Calculations on a 2D sheet of Ga2SeS in No. 164 (2 layers) with LDA yield a cleavage energy E_cl of 0.1 J/m2. Calculations on a Bi substitutional on Se (BiSe) (next to 3 W) in WTaSe2Te2 in No. 156 (1 in 8) with PET-OMat-S (machine-learned potential) (remark: doubtful: it includes the strain energy of another functional's geometry) yield an energy of substitution of 1.9 eV. With BLYP, we obtain for SrZrAl2Ge2 in Imm2 a calculated energy band gap of 0.0 eV. Calculations on a (110)-oriented Li4BaN2 surface in No. 141 (5.4 Å film) with PET-OMAD-S (machine-learned potential) yield a surface energy γ of 0.9 J/m2. With PW91, we obtain for SnGe3 in Fmm2 a volume of 29 Å³/atom. With PBE+rVV10L, we obtain for a (0001)-oriented corundum-type In2O3 surface (9.8 Å film) an EA of 5.2 eV. As measured, In2O3 (Ia-3) has an electron affinity of 4.5 eV. Calculations on a Ge substitutional on C (GeC) in HfZrC2 in No. 166 (1 in 32) with PBEsol (remark: doubtful: the k-mesh, or the interpolation on it, may be too coarse) yield a N(E) within ~0.4 eV of E_F of 0.117 states/eV per atom. With PBEsol, we obtain for a neutral Ta-on-As antisite (TaAs) in TaAs in No. 109 (36-atom cell, As-rich) a defect formation energy of 5.4 eV. Calculations on a (001)-oriented Hf3C2N surface in No. 139 (20.6 Å film) with PET-MAD-S 1.6 (machine-learned potential) yield a surface energy γ of 1.9 J/m2. With PBEsol, we obtain for a neutral H interstitial (H_i) in In3AsSb2 in No. 164 (24-atom cell, from the pure elements) a defect formation energy of 0.5 eV. With PBEsol, we obtain for NaLiCa6N2 in No. 187 a volume of 28 Å³/atom. Calculations on a (11-20)-oriented In5PAs3Sb surface in No. 160 (8.7 Å film) with PBE+D3(BJ) (remark: doubtful: it includes the strain energy of another functional's geometry) yield a surface energy γ of 0.6 J/m2.